First-principles data

Formula & Space group & Case & Method & Result \\
\hline
Al$_3$Co$_2$Rh (110) & P4/mmm, #123 & 6.1 Å slab & r²SCAN & density of states within about 0.2 eV of the Fermi energy 0.348 states/eV per atom; spin polarization near E$_F$ -17.38 % \\
Al$_4$Ir$_5$W (101) & P4/mmm, #123 & 11.4 Å slab & r²SCAN & density of states within about 0.2 eV of the Fermi energy 0.356 states/eV per atom \\
NbTa$_6$ (100) & C2/m, #12 & 15.4 Å slab & HSE06 & density of states within about 0.2 eV of the Fermi energy 1.009 states/eV per atom \\
CaMg4Au2 & P42/mnm & (001) surface, 8.9 Å film & PBEsol & density of states within about 0.2 eV of the Fermi energy 0.358 states/eV per atom \\
Co$_2$TaTe$_3$ & P2$_1$/m, #11 & 2D sheet, 2L & r2SCAN+rVV10 & density of states within about 0.2 eV of the Fermi energy 0.366 states/eV per atom; spin polarization near E$_F$ -42.05 %; largest on-site spin moment 1.607 Bohr magnetons \\
BBe$_4$ (100) & P4/nmm, #129 & 10.0 Å slab & HSE06 & density of states within about 0.2 eV of the Fermi energy 0.096 states/eV per atom \\
Ta6Nb5 & C2/m & (100) surface, 5.9 Å film & HISS & density of states within about 0.2 eV of the Fermi energy 0.842 states/eV per atom \\
As$_3$CuGe$_2$ (010) & Imm2, #44 & 11.8 Å slab & HSE06 & density of states within about 0.2 eV of the Fermi energy 0.131 states/eV per atom \\
BaCa$_3$Pd & - & (10$\bar{1}$0) surface slab, about 14 Å thick, orientation given in the ordered crystal's axes, with europium in place of the outermost barium & r²SCAN & density of states within about 0.2 eV of the Fermi energy 0.738 states/eV per atom; spin polarization near E$_F$ 14.39 %; largest on-site spin moment 7.245 Bohr magnetons \\
MnTiW$_2$ & P4/nmm, #129 & - & r²SCAN & density of states within about 0.2 eV of the Fermi energy 0.509 states/eV per atom \\
Ag$_2$Bi$_2$Sr (100) & P4/nmm, #129 & 9.5 Å slab & LDA & density of states within about 0.2 eV of the Fermi energy 0.394 states/eV per atom \\
Ta5Ni8 & R-3m & (10-11) surface, 12.2 Å film & optB88-vdW & density of states within about 0.2 eV of the Fermi energy 0.937 states/eV per atom \\